Simulation summary

[DD-PBE0 on HSE06 geometries] rutile GeO2 [P42/mnm], Co on Ge's site, charge -2, spin 3/2, about D2h symmetry: net spin on all the Co atoms = 2.72 electrons, net spin on all the Ge atoms = 0.01 electrons, net spin on all the O atoms = 0.27 electrons